Simulation summary

r2SCAN+rVV10 gives a bilayer with CH on top of PtTeS (remark: unreliable, as it has next to no gap) a binding energy of 15.0 meV/Å², a spacing of 2.70 Å and an interface dipole of -0.806 eV. r2SCAN+rVV10 gives a bilayer with Bi2Te2Se on top of PtSSe a binding energy of 14.6 meV/Å², a spacing of 3.52 Å and an interface dipole of -0.0705 eV. r2SCAN+rVV10 predicts that a bilayer with Mo0.25W0.75Te2 on top of SnS has a binding energy of 19.6 meV/Å², a spacing of 3.57 Å and an interface dipole of -0.0436 eV. r2SCAN+rVV10 predicts that a bilayer with Mo0.5W0.5Se2 on top of PtSe2 has a binding energy of 15.9 meV/Å², a spacing of 3.49 Å and an interface dipole of -0.0557 eV. r2SCAN+rVV10 predicts that ZnPS3 on GaGeTe has a binding energy of 12.9 meV/Å², a spacing of 3.69 Å and an interface dipole of -0.0255 eV. r2SCAN+rVV10 predicts that a bilayer with HfS2 on top of ZrNI has a binding energy of 14.5 meV/Å², a spacing of 3.58 Å and an interface dipole of 0.0833 eV. r2SCAN+rVV10 predicts that a bilayer with ZnPS3 on top of SnS2 has a binding energy of 13.0 meV/Å², a spacing of 3.44 Å and an interface dipole of -0.00349 eV. r2SCAN+rVV10 predicts that a bilayer with MoTe2 on top of PtSTe has a binding energy of 15.7 meV/Å², a spacing of 3.88 Å and an interface dipole of 0.00877 eV.